rev-vdW-DF2 gives the band of the bend of OH bonded to Ge (one mode per cell) at the reacting site before the step Ge-O-H* + Hf(NMe2)4 → Ge-O-Hf(NMe2)3* + HNMe2 (earlier: GeCl4 binds at O-H and loses Cl as HCl, then H2O replaces the grafted group's Cl with OH, releasing HCl (three times)) on (101)-oriented alpha-cristobalite SiO2 with 4.9 Q3 Si-OH surface sites per nm² (1.6 nm² cell) (remark: such values missed their lab check in r2SCAN+rVV10) a harmonic vibrational frequency of 1274 cm⁻¹.
r2SCAN+rVV10 gives the band of the Si-B stretch of BH2 bonded to Si (one mode per cell) at the reacting site after the step BH3(g) → BH2* + H* (at two neighbouring top atoms (bare Si and bare Si)) on otherwise H-passivated (111) surface of Si (1.2 nm² cell) (remark: the product may have lower forms) a harmonic vibrational frequency of 657 cm⁻¹ and a harmonic frequency with H replaced by D of 613 cm⁻¹.
r2SCAN+rVV10 gives the band of the antisymmetric N-H stretch of hydrogen-bonded NH2 bonded to Si (6 modes per cell) at the reacting site before the step N-H* + HfCl4 → N-HfCl3* + HCl on (10-10) surface of β-Si3N4 bearing 4.5 NH2 and 4.5 NH per square nanometer (1.3 nm² cell) (remark: such values missed their lab check in r2SCAN+rVV10) an intensity-weighted band center in the harmonic approximation of 3532 cm⁻¹ and a harmonic frequency with H replaced by D of 2597 cm⁻¹.